r²SCAN+rVV10 predicts that Mn2AlGe [I4mm, #107] (+2% [110] uniaxial strain) (remark: doubtful: the average over energy may be far from the value at the Fermi level itself, and can even change the other way) has a density of states within about 0.2 eV of the Fermi level of 0.595 states/eV per atom. SG4 gives ordered Sr0.75Ca0.25S [Pm-3m, #221] a highest zone-centre vibration of the computed cell of 231.9 cm⁻¹, a Poisson's ratio (Hill average) of 0.232, a longitudinal speed of sound in a polycrystal of 5.407 km/s, a transverse speed of sound in a polycrystal of 3.195 km/s and an elastic Debye temperature of 357.1 K. HSE06 predicts that Al4BNAs4 [R3m, #160] has a mean electron mass of 0.15 m_e. TASK predicts that CaFe2S4 [I4/m, #87] has a net moment of 0.00 μB/atom. PBEsol gives TiAsTe [C2/m, #12] (remark: doubtful: it relaxed to a cell whose proportions differ from the given one's by over 8%) a density of states within about 0.4 eV of the Fermi level of 0.234 states/eV per atom. WC predicts that VNi3 [Fmmm, #69] has a density of states within about 0.4 eV of the Fermi level of 0.831 states/eV per atom. PBEsol predicts that Li2Ga2SeTe3 [C2] has a lowest optical phonon at the zone centre (negative if imaginary) of 47.81 cm⁻¹, a mean electronic relative permittivity of 7.326 and a long-wavelength refractive index (mean over directions) of 2.707. r2SCAN predicts that Sr2Hf3S8 [C2/m, #12] (under 6 GPa) (remark: without LO-TO splitting) has a top optical phonon of 388 cm-1. r2SCAN predicts that TaNi2Ga [P4/mmm, #123] has a resistivity from phonons at 300 K (in the basal plane) of 13.05 μΩ cm, a resistivity from phonons at 300 K (along c) of 15.23 μΩ cm, an electron-phonon coupling constant λ of 0.455 and an electrons' mean free path at 300 K of 6.932 nm. HISS+SOC predicts that BaRu2GeP [I4mm, #107] has a density of states within about 0.2 eV of the Fermi level of 0.278 states/eV per atom. PET-OMAD-S (machine-learned potential) predicts that In2Ga2PAs3 [Pmm2] has a lowest optical phonon at the zone centre (negative if imaginary) of 47.88 cm⁻¹. HSE06 predicts that ordered Mg0.75Hg0.25S [P-43m, #215] (-2.25% [001] uniaxial strain) has a computed smallest direct gap of 2.831 eV. mTASK predicts that NaTlFe2S4 [C2, #5] has a net moment of 0.00 μB/atom. r2SCAN predicts that MgIn2SnO6 [R3] (+0.5% uniaxial strain along [1-100]) has an energy relative to the unstrained cell of 0.199 meV/atom and a uniaxial stress, positive in tension of 1.065 GPa. HSE12s predicts that YBi3O4Se2 [Amm2, #38] ((001) biaxial strain, ε = -1%) has a computed smallest direct gap of 2.626 eV. MACE-MPA-0 (machine-learned potential) predicts that AuScS2 [R-3m, #166] has an elastic constant C44 of 15.40 GPa and a Poisson's ratio (Hill average) of 0.347. PET-OMat-S (machine-learned potential) predicts that BaAu2Ga2 [I4/mmm, #139] (+1.5% [001] uniaxial strain) (remark: without LO-TO splitting) has a top optical phonon of 146 cm-1. PBEsol gives ordered MgPb2Se2.5Te0.5 [P3m1, #156] a hole mass (harmonic mean over directions) of 0.686 m_e. PBEsol gives HfZr2ScGa4Sb4 [Imm2, #44] a bulk modulus of 88 GPa. r2SCAN gives Cd5MgS4TeSe [Pm, #6] a mean distance from Se to its 4 nearest neighbours of 2.624 Å and a mean distance from Te to its 4 nearest neighbours of 2.784 Å. rSCAN predicts that LiAg3 [Pm-3m, #221] (constrained to the PtAg3 lattice) (remark: doubtful) has a density of states within about 0.2 eV of the Fermi level of 0.325 states/eV per atom and a mean Fermi velocity of 10.08 10⁵ m/s. r2SCAN predicts that Li2ThSnSe4 [P2/m, #10] ((001) biaxial strain, ε = -2%) has a lattice constant a of 6.731 Å, a lattice constant b of 4.138 Å, a lattice constant c of 7.431 Å, a density of 5.794 g/cm³, a mean distance to the nearest neighbour of 2.862 Å and a shortest distance from Li to its first shell of neighbours of 2.825 Å. MACE-MPA-0 (machine-learned potential) predicts that WCu2Al [P4mm, #99] has a shear modulus (Hill average) of 60.98 GPa, a Young's modulus (Hill average) of 165.2 GPa, an elastic constant C11 of 305.7 GPa, an elastic constant C12 of 156.7 GPa, an elastic constant C13 of 170.0 GPa and an elastic constant C33 of 180.3 GPa. MACE-MPA-0 (machine-learned potential) predicts that ordered Al1.5Ga0.5YN3 [P-6m2, #187] (remark: without LO-TO splitting) has a top optical phonon of 698 cm-1. r2SCAN predicts that Zn2ZrO4 [Fd-3m] has a lowest optical phonon at the zone centre (negative if imaginary) of 113.5 cm⁻¹, a mean lattice thermal conductivity at 300 K of 7.455 W/(m K) and a mean lattice thermal conductivity at 300 K with a single isotope of each element of 7.519 W/(m K). PBEsol predicts that SrMgTi2SnO8 [Cm] has a transverse speed of sound in a polycrystal of 2.561 km/s and an elastic Debye temperature of 370.9 K. HSE06+BSE gives Mg2ZnO3 [Immm, #71] (-0.8% [001] uniaxial strain) a refractive index at 589 nm with excitons of 1.948. r2SCAN predicts that Ag2PbO2 [C2/c, #15] ((010) biaxial strain, ε = -1.2%) has a static permittivity of 11.8. r2SCAN predicts that Ge8Si7C [R3m, #160] has a lowest optical phonon at the zone centre (negative if imaginary) of 43.54 cm⁻¹. r2SCAN predicts that SrMg2PAs [P3m1, #156] has a lowest optical phonon at the zone centre (negative if imaginary) of 116.0 cm⁻¹, a mean lattice thermal conductivity at 300 K of 6.729 W/(m K), a lattice thermal conductivity across the c axis at 300 K of 7.309 W/(m K), a lattice thermal conductivity along the c axis at 300 K of 5.567 W/(m K) and a mean lattice thermal conductivity at 300 K with a single isotope of each element of 6.824 W/(m K). r2SCAN gives ordered W0.6Mo0.4C [P-6m2, #187] a lattice constant a of 2.912 Å, a lattice constant c of 14.15 Å, a density of 12.84 g/cm³ and a mean distance to the nearest neighbour of 2.197 Å. r2SCAN predicts that MnCoPtNi [Pmmm, #47] ((001) biaxial strain, ε = -0.75%) has a density of states within about 0.2 eV of the Fermi level of 0.521 states/eV per atom, a mean Fermi velocity of 5.191 10⁵ m/s, a spin polarisation near the Fermi level of -32.30 %, a largest spin moment on one atom of 3.826 μB, an energy relative to the unstrained cell of 0.966 meV/atom and a mean in-plane stress, positive in tension of -1.612 GPa.